Simulation summary

Q: What does DFT-r2SCAN give for La2Rh4NiAs3 (space group P-4m2) (remark: doubtful)?
A: The degree of spin polarisation around E_F is -31.22 % and the largest single-site spin moment (m_max) is 0.702 μ_B.

Q: What does vdW-DF-C09 give for Ba2Ti2O5 (space group Pmmm) (remark: doubtful)?
A: The degree of spin polarisation around E_F is 19.38 %.

Task: estimate the DFT-r2SCAN result for orthorhombic Fe₃Al₂ (space group Fdd2, No. 43) (-2.4% biaxial strain in the (010) plane).
Answer: degree of spin polarisation around E_F -38.50 % and largest single-site spin moment (m_max) 2.411 μ_B

Q: What does DFT-PBEsol give for MnFe6Ge (space group P-6m2) (+3.6% uniaxial strain along [11-20]) (remark: doubtful)?
A: The degree of spin polarisation around E_F is 10.38 %, the largest single-site spin moment (m_max) is 2.583 μ_B, the strain energy per atom is 8.972 meV/atom and the uniaxial tensile stress (negative in compression) is 6.748 GPa.